Calculated properties

r2SCAN+rVV10 predicts that a surface Cu atom (bonded to 9 Cu, and to I of the adsorbate; level with the adsorbate-free surface's top heavy atom; one of 4 alike) beside intact adsorbed SiH2I2 on bare Cu(111) slab (adsorbed at an areal density of 1.14/nm²) (remark: partly dissociated, with a bond stretched by over 18%; at best metastable, as a reacted form is lower) has a shortest Cu-Cu bond distance of 2.49 Å, a d_max(Cu–Cu) of 2.58 Å and an interatomic distance of the Cu-I bond (substrate to adsorbate) of 2.73 Å.